First-principles data

r²SCAN+rVV10//rev-vdW-DF2 gives solid Sn(C4H9)2(C4H6S2) (C4H9 has SMILES [CH2-]CCC, C4H6S2 has SMILES CC([S-])=C(C)[S-]) (P-1 phase, molecular solid, 4 formula units in each primitive cell) (remark: the same calculation in rev-vdW-DF2 missed its lab check on differences between like compounds) a static sublimation energy (no vibrations) of 138.5 kJ/mol and a sublimation enthalpy at 298 K (estimated as the static energy minus 2RT) of 133.6 kJ/mol.
r²SCAN molecular dynamics gives the recoil ejection of O from the surface of clean MgO(100) (kick 25° from the outward normal at a random open azimuth to the O atom, which has 5 O-Mg bonds to the surface and is outermost, 1.41 nm² cell at 0 K, one trajectory after a recoil of 13.17 eV) a magnetic moment within the O's atomic spheres (at 5.06 fs) of 0.00 μB, a magnetic moment within the O's atomic spheres (at 9.69 fs) of 0.00 μB, a magnetic moment within the O's atomic spheres (at 14.81 fs) of 0.00 μB, a magnetic moment within the O's atomic spheres (at 20.61 fs) of 0.57 μB, a magnetic moment within the O's atomic spheres (at 27.19 fs) of 0.69 μB and a magnetic moment within the O's atomic spheres (at 35.82 fs) of 0.72 μB.
LAK on r²SCAN geometries gives an O atom (bonded to 2 Ga and 1 Zn at 1.83 to 1.92 Å) in low-density a-InGaZnO₄ (ρ = 4.75 g/cm³) (quenched structure 5, no defects) (remark: such values missed their lab check; a learned potential made the glass) a quadrupole coupling C_Q of ¹⁷O of 5.05 MHz.
optB88-vdW//rev-vdW-DF2 gives the reaction tmeda* → CH3N(CH3)CH2CHN(CH3)CH3* + H* on Ni/Si-terminated NiSi(010) (axes b < a < c) (tmeda: tetramethylethylenediamine) (remark: the same calculation in rev-vdW-DF2 missed its lab check) an activation barrier from the adsorbed reactant of 1.08 eV and an energy of the transition state relative to the gas-phase reactant of -0.49 eV.
PBE0-D3(BJ) on r²SCAN+rVV10 geometries gives the reaction Si-O + HCl → Si-Cl + H-O of one molecule with one Si-O bond in SiO₂ (amorphous, Si:OH = 6:1, model formula Si₃₆O₇₅H₆) (scission of a representative 1.6 Å bond, with 4 O around the attacked silicon and 2 Si subtending 150° at the leaving oxygen) (remark: the same calculation in r2SCAN+rVV10 missed its lab check on reaction energies; the glass is a bond-switching model) a reaction energy (from the free gas and the empty glass, negative if favourable) of 0.54 eV.
harmonic transition-state theory on optB88-vdW//rev-vdW-DF2 predicts that the reaction Al(CH2CHCH2)(N(CH3)2)* → Al(N(CH3)2)* + CH2CHCH2* on Al/Co-terminated CoAl(110) (remark: the same calculation in rev-vdW-DF2 missed its lab check on barriers) has a log10 of the forward rate constant in s⁻¹ (200 °C) of 11.0, a log10 of the forward rate constant in s⁻¹ (300 °C) of 11.6, a log10 of the forward rate constant in s⁻¹ (400 °C) of 12.0 and a log10 of the backward rate constant in s⁻¹ (300 °C, per site at unit coverages) of 7.9.
PBEsol (partly with r²SCAN force constants) + T-matrix and Boltzmann transport gives a gallium dopant on a carbon site (GaC) in 4H-silicon carbide (polytype 4H, C h-site, defect charge +1, spin 2S = 2, no carrier-phonon scattering, N_def = 1×10²⁰ cm⁻³, orientational average) (remark: the same calculation in r2SCAN missed its lab check on dopants that give free carriers; the defect's scattering is probably a little low; leaves out scattering by the defect's spin or reorientation; from a small supercell, whose images affect the defect strongly; sensitive to a small gap between the defect's levels) a reduction of the lattice thermal conductivity at 300 K of 71 % and an added thermal resistivity at 300 K of 5.7 m K/kW.
DFT (r2SCAN) predicts that fluorine hopping between interstitial positions in bromellite (beryllium oxide) (path: the lowest for long-range travel within one plane, charge -1) (remark: not checked against measurements) has a migration barrier of 0.53 eV.
rev-vdW-DF2 predicts that the reaction CHNH2* → CHNH* + H* on Si-terminated C49-TiSi2(021) (axes a < c < b) (remark: the surface itself rearranges) has a N-H distance in the transition state (breaking bond) of 1.39 Å, a magnitude of the transition state's imaginary frequency (rigid slab) of 1257 cm-1, a net Bader charge on the adsorbate in the transition state of -1.28 e and a zero-point correction to the forward barrier of -0.20 eV.
B3LYP-D4/C-PCM predicts that the second transition state in the aqueous oxidation of the Ga-As bond of Ga(OH)2(H2O)-AsH2 (a cluster model of GaAs) by H2O2 (3 further explicit waters, etchant at 1 mol/L, multistep oxidation; at this point: 2 H transfers) has a Ga-As distance (bond to the leaving group) of 2.491 Å and a magnitude of the imaginary frequency of 999 cm-1.
r²SCAN with a full core hole predicts that an O atom (of a hydroxyl; neighbours Zn at 1.97 Å (which has 4 O), In at 2.15 Å (5 O), Zn at 2.24 Å (4 O); H at 1.005 Å; 1.0 Å from the defect) at interstitial H (charge +1; as a hydroxyl; nearest metals Zn at 2.4 Å, In at 2.5 Å, Zn at 2.6 Å, In at 2.7 Å and Ga at 3.0 Å) in amorphous 4:2:3 indium-gallium-zinc oxide (broadened by 1 eV, energy scale aligned to the experimental peak of ZnO) (remark: such values missed their lab check; a learned potential made the glass) has an onset of the O K-edge absorption (where the cross-section reaches 0.25 Mb) of 533.26 eV, a centroid of the O K-edge absorption (over 528 to 548 eV) of 539.48 eV, a peak energy of the O K-edge absorption (1st of 2 peaks) of 538.3 eV and a peak energy of the O K-edge absorption (2nd of 2 peaks) of 540.1 eV.
DFT (r2SCAN) predicts that B replacing Si at a full screw dislocation in silicon (Fd-3m) (Burgers vector 1/2⟨110⟩, line along ⟨110⟩, core structure: glide set, reconstructed with a double period, one defect per 15.4 Å of line) (remark: this method missed its lab check) has a binding energy to the dislocation (positive if they attract, Fermi level 0.21 eV above the valence band) of 0.07 eV and a binding energy to the dislocation (positive if they attract, Fermi level 0.57 eV above the valence band) of 0.07 eV.